DFT results

compound  system  functional  remark  quadrupole coupling C_Q of ¹⁷O [MHz]
amorphous InGaZnO4 (cooled at 3 K/ps)  O atom (bonded to 2 Ga and 1 Zn at 1.83 to 1.90 Å), defect-free, quenched sample 5  r²SCAN with semicore states  such values missed their lab check; a learned potential made the glass  4.95